Computed values

NiCu2Au8 [C2/m] was studied in r2SCAN meta-GGA, where its total DOS at the Fermi energy calculated with SOC equals 0.37 per eV per atom.

Ac2Ir5B4 [Fmmm] was studied in r2SCAN meta-GGA, where its total DOS at the Fermi energy calculated with SOC equals 0.24 per eV per atom.